DFT results

| Formula | Symmetry | Theory | Shear modulus [GPa] | Young's modulus [GPa] | Poisson ratio | Density [g/cm³] | Hydrostatic bulk modulus [GPa] | Universal anisotropy index |
|---|---|---|---|---|---|---|---|---|
| orthorhombic O6Rb2Si2Zn | C2221, #20 | r²SCAN | 34.5 | 86.5 | 0.25 | 3.89 | 54.5 | 0.73 |
| orthorhombic CuGa4IrSr2 | Amm2, #38 | r²SCAN | 32.1 | 82.1 | 0.28 | 7.00 | 60.3 | 0.73 |
| hexagonal C2InNb4Si | P-6m2, #187 | r²SCAN | 95.1 | 244 | 0.28 | 7.51 | 186 | 0.94 |
| tetragonal Hf2MgPt9 | P4/mmm, #123 | r²SCAN | 103 | 269 | 0.31 | 18.8 | 233 | 0.29 |
| IrAu2Zn6 | C2/m | r²SCAN | 45.0 | 122 | 0.36 | 12.4 | 143 | 2.4 |
| monoclinic Ir2Pt2Rh | C2/m, #12 | r²SCAN | 155 | 401 | 0.29 | 20.1 | 316 | 0.20 |
| monoclinic KLiO5Si2 | P21, #4 | r²SCAN | 35.7 | 84.9 | 0.19 | 2.57 | 44.1 | 0.61 |
| cubic Hf3Pt3Sb4 | I-43d, #220 | r²SCAN | 53.7 | 143 | 0.33 | 12.8 | 142 | 0.10 |
| orthorhombic Cu2NiY | Cmcm, #63 | r²SCAN | 36.3 | 98.0 | 0.35 | 7.37 | 107 | 0.84 |
| GdRuB2 | Pnma | r²SCAN | 110 | 276 | 0.25 | 9.20 | 182 | 0.12 |
| hexagonal C2Hf4PSn | P-6m2, #187 | r²SCAN | 116 | 282 | 0.22 | 11.3 | 165 | 0.01 |
| ScMgCo | Cmcm | r²SCAN | 35.9 | 90.0 | 0.25 | 3.76 | 59.8 | 1.2 |
| monoclinic Al2Ge4Sc3 | C2/m, #12 | r²SCAN | 54.4 | 134 | 0.23 | 4.69 | 80.5 | 0.54 |
| tetragonal GeMgO4Zn | P4122, #91 | r²SCAN | 87.6 | 226 | 0.29 | 5.24 | 179 | 0.62 |
| tetragonal AgAl4Y5 | P4/mmm, #123 | r²SCAN | 36.3 | 92.3 | 0.27 | 4.66 | 67.2 | 2.5 |
| NdAg2Si2 | I4/mmm | r²SCAN | 61.4 | 154 | 0.25 | 7.23 | 102 | 0.18 |
| monoclinic C12H12CoN4O4 | C2/c, #15 | r²SCAN+rVV10 | 5.6 | 15.1 | 0.35 | 1.76 | 15.3 | 5.2 |
| orthorhombic Au11Sr3 | Immm, #71 | r²SCAN | 20.9 | 57.9 | 0.39 | 12.9 | 85.6 | 0.30 |
| Ba2Au4Ga3Si | P-4m2 | r²SCAN | 22.6 | 61.1 | 0.35 | 9.59 | 69.1 | 0.81 |
| hexagonal Al3LaY5 | P-62m, #189 | r²SCAN | 31.9 | 79.9 | 0.25 | 4.50 | 53.2 | 0.23 |
| La5Si2P2 | Cmce | r²SCAN+rVV10 | 30.1 | 78.9 | 0.31 | 5.61 | 69.3 | 0.84 |
| orthorhombic AlLa3O6 | Cmc21, #36 | r²SCAN | 49.1 | 130 | 0.33 | 5.76 | 124 | 0.25 |
| monoclinic Ba5O14V5 | C2/m, #12 | r²SCAN+U | 41.1 | 108 | 0.32 | 5.53 | 97.4 | 0.63 |
| monoclinic CoF4Zn | P21/c, #14 | r²SCAN+U | 36.4 | 99.0 | 0.36 | 4.77 | 114 | 2.7 |